Task: estimate the rVV10 result for a sheet of WMoO6 (Pm) (1 layer).
Answer: heat of formation -2.1 eV/atom

Q: What does GGA-PBE give for NaAgClBr (R3m) (remark: doubtful: it includes the strain energy of another functional's geometry)?
A: The heat of formation is -1.1 eV/atom.

Q: What does GGA-PBE give for BaSrRu2O6 (Imm2)?
A: The heat of formation is -1.8 eV/atom.

Q: What does PET-OMat-S (machine-learned potential) give for Al6PSb4As (Pm)?
A: The heat of formation is -0.2 eV/atom.

Task: estimate the r2SCAN+D3(BJ) result for an atomically thin sheet of InTe (indium monotelluride) (R3m) (1-layer slab) (remark: doubtful: it includes the strain energy of another functional's geometry).
Answer: heat of formation -0.4 eV/atom

Q: What does LDA give for MgCdCl4 (C2/m)?
A: The heat of formation is -1.6 eV/atom.

Q: What does r2SCAN+D3(BJ) give for an atomically thin sheet of SnSTe (P3m1) (1-layer slab)?
A: The heat of formation is -0.2 eV/atom.

Q: What does LDA give for La7RuPdTe2 (Cm)?
A: The heat of formation is -0.7 eV/atom.

Task: estimate the GGA-PBE result for TiGeSi (C2/c) (remark: doubtful: it includes the strain energy of another functional's geometry).
Answer: heat of formation -0.5 eV/atom

Task: estimate the MACE-MPA-0 (machine-learned potential) result for PbSiC2 (R3m).
Answer: heat of formation 0.7 eV/atom

Task: estimate the GGA-PBEsol result for YPbPS (P4/mmm).
Answer: heat of formation -1.1 eV/atom

Task: estimate the PBEsol+D3 result for an atomically thin sheet of beta-indium monoselenide (P6_3/mmc) (1-layer slab).
Answer: heat of formation -0.4 eV/atom

Q: What does r²SCAN give for Pb4SeS3 (Pm-3m) (remark: doubtful: it includes the strain energy of another functional's geometry)?
A: The heat of formation is -0.7 eV/atom.

Q: What does optB86b-vdW give for an atomically thin sheet of TaSSe (P6_3mc) (1-layer slab) (remark: doubtful: it includes the strain energy of another functional's geometry)?
A: The heat of formation is -0.9 eV/atom.

Task: estimate the SevenNet-0+D3(BJ) (machine-learned potential) result for SbI3F8 (P-1).
Answer: heat of formation -1.7 eV/atom

Q: What does PBE+D3 give for defect chalcopyrite cadmium indium selenide (remark: doubtful: it includes the strain energy of another functional's geometry)?
A: The heat of formation is -0.6 eV/atom.